Computed values

ordered In1.75Al0.25Si2O7 (C2) was studied in r²SCANh, where its theoretical band gap equals 4.7 eV. Within DFT-HSE06, Y2Te3 (Fddd) is found to have a theoretical band gap of 1.2 eV.